Formula	Symmetry	Case	Functional	Remark	Result
extra Mo atom in amorphous SiOₓ with x = 1.75	-	ground-state site in each structural model, averaged over models	r2SCAN	not checked against measurements; the glass is a bond-switching model	transition level above valence band (+2/+1) 0.71 eV; transition level above valence band (+1/0) 2.14 eV
rhombohedral LaAlO3	R-3c	interstitial Ru	r2SCAN with HSE06 band edges	a lower state may be missing; less sure for a partly filled d or f shell; r2SCAN misplaces the host's 4f levels; the host's gap may be too narrow	transition level above valence band (+3/+2) 1.36 eV; transition level below conduction band (+3/+2) 3.96 eV; transition level above valence band (+2/+1) 1.98 eV; transition level below conduction band (+2/+1) 3.33 eV; transition level above valence band (+1/0) 2.90 eV; transition level below conduction band (+1/0) 2.42 eV
alpha-AlF3	R-3c	S on F's site	r2SCAN with HSE06 band edges	an unsure finite-size correction; the host's gap may be too narrow; this method missed its lab check	transition level above valence band (+3/+1) 2.85 eV; transition level below conduction band (+3/+1) 7.66 eV
β-Si3N4	P63/m	C on N's site next to a vacancy of N, on the N site with 3 Si neighbours at a mean 1.73 Å and the N site with 3 Si neighbours at a mean 1.74 Å, net spin 1 μB at charge +1 and 0 μB at charge 0, in a metastable form at charge +1	HISS	one charge is never the lowest (negative U); this method missed its lab check	transition level above valence band (+1/0) 1.50 eV; transition level below conduction band (+1/0) 5.12 eV
normal spinel Al2MgO4	-	K substitutional on Mg (KMg)	DD-RSH-CAM	the host's gap may be too wide; this method missed its lab check	transition level above valence band (+3/+2) 1.52 eV; transition level below conduction band (+3/+2) 7.72 eV; transition level above valence band (0/-1) 2.94 eV; transition level below conduction band (0/-1) 6.29 eV
c-Si	-	pair made of substitutional Al and substitutional B (AlSi–BSi), net spin moment: 1 μB for charge -1, 0 μB for charge -2	HISS	the pair isn't bound at some charges; this method missed its lab check	transition level above valence band (-1/-2) 0.65 eV; transition level below conduction band (-1/-2) 0.77 eV
tetragonal O3PbTi	P4mm	P substitutional on Ti (PTi)	HSE06	a charge may not be stable; the host's gap is unsure; this method missed its lab check	transition level above valence band (0/-1) 3.02 eV; transition level below conduction band (0/-1) 0.09 eV
baddeleyite-type HfO2	-	pair made of a C substitutional on O and a Sr substitutional on Hf (CO–SrHf), ground-state configuration in each charge state	HSE06	its two charges lie on unlike sites or axes; not checked against measurements	transition level above valence band (-1/-2) 3.68 eV; pressure coefficient of the transition level's height above the valence band (-1/-2) 13 meV/GPa; pressure coefficient of the transition level's depth below the conduction band (-1/-2) -13 meV/GPa
zinc-blende AlP	F-43m	Ba on Al's site	r2SCAN with HSE06 band edges	this method missed its lab check	transition level above valence band (0/-1) 1.42 eV; transition level below conduction band (0/-1) 0.86 eV
Ge4S3Se	P-1	interstitial Ta (Ta_i), chemically ordered alloy	r2SCAN+rVV10 with HSE06 band edges	a lower state may be missing; spin-orbit coupling matters here, and is left out; less sure for a partly filled d or f shell	transition level above valence band (+4/+3) 0.31 eV; transition level below conduction band (+4/+3) 1.31 eV
O6Pb2TiZr	R3m	Re substitutional on Ti (ReTi)	G0W0@r2SCAN + r2SCAN relaxation energies	spin-orbit coupling matters here, and is left out; less sure for a partly filled d or f shell; a charge may not be stable; the host's gap is unsure; not converged with the cell's size; not checked against measurements	transition level above valence band (+3/+2) 1.92 eV
α-Al2O3	R-3c	Co on Al's site, net spin 0 μB at charge 0 and 1 μB at charge -1, in a metastable form at charge -1	DD-r2SCAN	a lower electronic state was found	transition level above valence band (0/-1) 4.38 eV; transition level below conduction band (0/-1) 5.77 eV